Computed values

## BaBiSbO6 [P312]
HSE06+BSE results
binding energy of the first direct exciton: 0.857 eV
EX (lowest bright state): 2.746 eV

## NaFeO6Cl [P312]
HSE06+BSE results
binding energy of the first direct exciton: 1.635 eV
EX (lowest bright state): 2.420 eV